Formula, Symmetry, System, Theory, Result
tetragonal Sc4AgZn, P4/mmm, -, HSE06, mean density of states in a window of roughly ±0.2 eV centred on EF 0.966 states/eV per atom
trigonal ordered Hf0.5Zr0.5STe, P3m1, -, r²SCAN+rVV10, theoretical density 5.999 g/cc; average nearest-neighbor distance 2.668 angstrom; unit cell dimension a 3.819 angstrom; c 12.91 angstrom; avg. NN distance at the Zr site (6 neighbors) 2.735 angstrom
orthorhombic MgCdZn4Te6, Pmm2, -, r2SCAN, harmonic mean of the directional hole effective masses 0.288 m0
hexagonal KInSi, P-6m2, -, r²SCAN+D3(BJ), calculated minimum direct band gap 0.707 eV
monoclinic BeCuF4, P2_1/c, -, HSE06, theoretical density 4.268 g/cc; average nearest-neighbor distance 1.713 angstrom; unit cell dimension a 5.052 angstrom; unit-cell parameter b 4.537 angstrom; c 5.432 angstrom; lattice angle β of the conventional cell 111.8 °
cubic FeNi7, Fm-3m, in the FePd7 lattice, PBEsol+SOC, mean density of states in a window of roughly ±0.2 eV centred on EF 1.709 states/eV per atom; maximum local spin moment 3.171 Bohr magnetons; max. abs. orbital moment on a single atom 0.096 Bohr magnetons
rhombohedral Mo2GaC, R-3m, in the Cr2GaC lattice, r2SCAN, average nearest-neighbor distance 2.196 angstrom; avg. NN distance at the Mo site (3 neighbors) 2.052 angstrom
hexagonal NaBeP, P-6m2, -, PET-OMAD-S (machine-learned potential), V/N 17.1 Å³ per atom